low-density a-InGaZnO4 model with ρ = 5.53 g·cm⁻³, O atom (bonded to 2 In, 1 Ga and 1 Zn; 2.37 Å from the defect) at an O vacancy (charge +2; the missing O was bonded to 3 Ga and 1 Zn; nearest metals Ga at 2.1 Å, Zn at 2.3 Å, Ga at 2.4 Å, Ga at 2.4 Å and Ga at 3.1 Å) by r²SCAN (remark: such values missed their lab check; a learned potential made the glass) -> C_Q(¹⁷O) 3.66 MHz, η (EFG) 0.74